Calculations on a substitutional Ti impurity at the Hf site paired with an interstitial H atom (Ti(Hf)–Hᵢ) in monoclinic HfO₂ (P2₁/c) (charge 0, spin 1/2, about C1 symmetry, nucleus: Hf with 7 O at 2.05 to 2.25 Å, 3.4 Å from the atom with the most spin) with DD-PBE0 on HSE06 geometries (remark: hardly checked against measurements for such a metal; the isotropic part lacks core polarization) yield a Hf-177 isotropic HFCC of 4.51 MHz and a ¹⁷⁷Hf anisotropic hyperfine parameter b (A∥ = a + 2b) of 0.17 MHz.